Computed values

- LaCuOS (lanthanum copper oxysulfide) [P4/nmm, tetragonal], +3% [110] uniaxial strain, lateral dimensions fixed: PET-MAD-S 1.6 (machine-learned potential) energy relative to the unstrained cell 6.963 meV/atom, uniaxial stress, positive in tension 4.259 GPa
- rhombohedral potassium hexafluoroarsenate(V), ε_[11-20] = +1.5%, uniaxial: PET-MAD-S 1.6 (machine-learned potential) energy relative to the unstrained cell 0.362 meV/atom, uniaxial stress, positive in tension 0.535 GPa
- CdFe2O4 (cadmium iron oxide) [I4_1/amd, tetragonal], under biaxial strain of -1% in the (001) plane: MACE-MPA-0 (machine-learned potential) (remark: doubtful) energy relative to the unstrained cell 1.197 meV/atom, mean in-plane stress, positive in tension -1.524 GPa
- Ni4CoFe5 [P2/m, monoclinic], under biaxial strain of +1% in the (001) plane, other dimensions fixed: MEAM (force field) energy relative to the unstrained cell 3.113 meV/atom, mean in-plane stress, positive in tension 4.191 GPa